Simulation summary

1. B at the bcc W Σ13 (510)[001] symmetric tilt boundary, 0.77 nm² per solute atom: RPBE (remark: the same calculation in r2SCAN missed its lab check) min E_seg vs. interstitial solute in bulk W (E_seg < 0: segregation favored) -4.37 eV